[GGA-PBE] Ge3ZrSn2O9 [P-3m1]: formation enthalpy = -1.41 eV atom⁻¹
[rev-vdW-DF2] NiSe [P4/nmm]: formation enthalpy = -0.22 eV atom⁻¹ [experiment: NiSe (phase not stated): formation enthalpy = -74.893 kJ/mol]
[r²SCAN] CsLaSn₂S₆ [No. 123] (remark: doubtful: it includes the strain energy of another functional's geometry): formation enthalpy = -1.04 eV atom⁻¹
[GGA-PBEsol] Ir₂Ni₂GeSi₃ [No. 6]: formation enthalpy = -0.59 eV atom⁻¹
[AM05] Ru₄GeSi [No. 187] (remark: doubtful: it includes the strain energy of another functional's geometry): formation enthalpy = -0.04 eV atom⁻¹
[GGA-PBEsol] Hf₃ZrN₄ [No. 65]: formation enthalpy = -1.89 eV atom⁻¹
[DFT-LDA] Pb₄HgS₅ [No. 119] (remark: doubtful: it includes the strain energy of another functional's geometry): formation enthalpy = -0.26 eV atom⁻¹
[DFT-LDA] Ca₃Ag₃P₂As [No. 174] (remark: doubtful: it includes the strain energy of another functional's geometry): formation enthalpy = -0.85 eV atom⁻¹
[GGA-PBEsol] AgCuPdSn [No. 216]: formation enthalpy = -0.17 eV atom⁻¹
[GGA-PBEsol] Hg₃Sb [No. 47]: formation enthalpy = 0.09 eV atom⁻¹
[GGA-PBE] IrCo4Si10 [I4/mmm]: formation enthalpy = -0.47 eV atom⁻¹
[PET-MAD-S 1.6 (machine-learned potential)] Mg4ZrN4 [P-43m]: formation enthalpy = -0.95 eV atom⁻¹